Simulation summary

With r2SCAN meta-GGA, we obtain for Ag substituting for Pd in ZrPd2Au in I4/mmm (1 in 16) a D(E) averaged from about 0.4 eV below to about 0.4 eV above E_F of 0.342 states/eV per atom.
Calculations on neutral antisite Rh on the Ni sublattice (Rh_Ni) in NiRh3Mg4 in R-3m, no. 166 (32-atom cell) with r2SCAN meta-GGA yield a D(E) averaged from about 0.4 eV below to about 0.4 eV above E_F of 0.542 states/eV per atom.
Calculations on Zn-site Hg (Hg_Zn) in AlZnFe2 in I4/mmm, no. 139 (1 in 9) with GGA-PBEsol yield a lattice parameter a of 3.638 Å, a length of lattice vector c of 7.451 Å, a mean dopant–neighbour distance over the 12 closest atoms of 2.657 Å and a change in average atomic volume of 1.728 %.
With PET-MAD-S 1.6+D3(BJ) (machine-learned potential), we obtain for Nb2Sn2PtS10 in Cm, no. 8 a G_H of 19.21 GPa, an isotropic Young's modulus in the Voigt–Reuss–Hill (VRH) scheme of 48.26 GPa and a ν (Hill average) of 0.256.
Calculations on ZrVAt6 in P-31m with rev-vdW-DF2 (remark: doubtful: the moment doesn't fit the electron count, so bands are partly filled on this k-mesh) yield a largest local magnetic moment (spin contribution) of 2.339 μ_B.
Calculations on the (001) surface of Pd2Au2AgCu2 in C2/m (5.9 Å film) with HSEsol yield a calculated band gap E_g of 0.00 eV.
Calculations on a (100)-oriented surface of GaZnTiHf in I-4m2, no. 119 (4.1 Å film) with GGA-PBEsol yield a D(E) averaged from about 0.2 eV below to about 0.2 eV above E_F of 1.958 states/eV per atom.
With MS1, we obtain for CuAl2-type In2Ag (remark: doubtful) a D(E) averaged from about 0.4 eV below to about 0.4 eV above E_F of 0.350 states/eV per atom.
Calculations on a neutral Ba monovacancy (V_Ba) (14-fold site) in InPt2Ba5 in Fmmm, no. 69 (32-atom cell, from the pure elements) with GGA-PBEsol yield a formation energy of 0.67 eV.
With r2SCAN+rVV10, we obtain for Ru-site Fe (Fe_Ru) (site 1 of 2) in Ru3LaBa4O12 in R-3m, no. 166 (1 in 6) (remark: not the ground state; doubtful: it includes the strain energy of another functional's geometry) a substitutional energy of -1.02 eV.
With mBEEF, we obtain for V2S in P4/nmm a D(E) averaged from about 0.4 eV below to about 0.4 eV above E_F of 0.658 states/eV per atom.
Calculations on a (001)-oriented surface of In2Au3Pd2 in C2/m, no. 12 (13.2 Å film) with GGA-PBEsol yield an E_surf of 1.08 J/m2.
Calculations on a (10-11) slab of Co6V7 (about 8 Å thick) with HSE06 hybrid DFT yield a calculated band gap E_g of 0.00 eV.
With HSEsol, we obtain for Ag5RhCo6Al4 in Fmm2 a magnetic moment per atom of 0.63 μ_B/atom.
Calculations on Co2La in P6/mmm, no. 191 with optPBE-vdW yield a D(E) averaged from about 0.4 eV below to about 0.4 eV above E_F of 1.090 states/eV per atom, a degree of spin polarisation around E_F of -47.96 % and a largest local magnetic moment (spin contribution) of 0.739 μ_B.
With MACE-MPA-0 (machine-learned potential), we obtain for the (11-20) surface of Ba2AuO2I in R-3m (4.3 Å film) an E_surf of 0.38 J/m2.
With r2SCAN meta-GGA, we obtain for GaIrCa2O6 in C2/m, no. 12 a D_calc of 6.401 g cm⁻³, a mean NN distance of 2.036 Å, a lattice parameter a of 9.396 Å, a unit-cell edge length b of 5.422 Å, a length of lattice vector c of 5.485 Å and a β (conventional cell) of 125.6 degrees.
Calculations on a (11-20)-oriented surface of ZnCaAsH in R-3m, no. 166 (4.1 Å film) with HISS yield a calculated band gap E_g of 2.97 eV.
Calculations on a (100)-oriented surface of CuMgBaAs2 in I-4m2, no. 119 (4.2 Å film) with GGA-PBEsol yield a D(E) averaged from about 0.2 eV below to about 0.2 eV above E_F of 0.693 states/eV per atom.
Calculations on Al2LaBaO6 in P4/mmm, no. 123 with GGA-PBEsol yield a D(E) averaged from about 0.4 eV below to about 0.4 eV above E_F of 0.621 states/eV per atom.
Calculations on Pb2HgS2I2 in C2/m with TM yield a directionally averaged hole effective mass (harmonic mean) of 6.934 mₑ.
With HSE06 hybrid DFT, we obtain for a (100)-oriented surface of Ga2AuMgBa in Imm2, no. 44 (11.1 Å film) a vacuum work function of 3.47 eV.
With r2SCAN meta-GGA, we obtain for Ba2SrNBi in P2/m, no. 10 a calculated energy separation between the highest filled and lowest empty states of 0.000 eV.
Calculations on a (110)-oriented surface of Zn2Ag6Au in C2/m, no. 12 (11.4 Å film) with HISS yield a calculated band gap E_g of 0.00 eV.
With AM05, we obtain for Nb6CN2 in P312, no. 149 a D(E) averaged from about 0.4 eV below to about 0.4 eV above E_F of 0.372 states/eV per atom.
Calculations on a (100)-oriented surface of Bi3Sn2Au4 in C2/m, no. 12 (11.8 Å film) with r2SCAN meta-GGA yield an E_surf of 0.44 J/m2.
Calculations on Si substituting for Ga (site 1 of 3) in a sheet of InGa3Se4 (16.7% Si) with HSE06 hybrid DFT yield a calculated maximum gap around the Fermi energy of 1.642 eV and a calculated energy separation between the highest filled and lowest empty states of 0.000 eV.
Calculations on Ti-site Bi (Bi_Ti) in MoTiW2Te8 in Pmm2, no. 25 (1 in 4) with optB88-vdW (remark: doubtful: it includes the strain energy of another functional's geometry) yield a substitutional energy of 3.48 eV.
Calculations on Al-site Ge (Ge_Al) in Al2Sc6CN in I4/mmm, no. 139 (1 in 6) with PET-OMat-S (machine-learned potential) yield a substitutional energy of -0.72 eV.
Calculations on a neutral Sb vacancy (site 2 of 3) in In7As2Sb5 in C2/m (42-atom cell, from the pure elements) with GGA-PBEsol yield a formation energy of 0.42 eV.
Calculations on S-site As (As_S) (next to 4 Zn) in Zn2MgS3 in I-4m2, no. 119 (6.67% As) with r2SCAN meta-GGA yield a lattice parameter a of 3.910 Å, a length of lattice vector c of 16.33 Å, a mean dopant–neighbour distance over the 4 closest atoms of 2.431 Å and a change in average atomic volume of 1.156 %.
With r2SCAN+rVV10, we obtain for ZrSi2 in C2/c a D(E) averaged from about 0.4 eV below to about 0.4 eV above E_F of 0.246 states/eV per atom.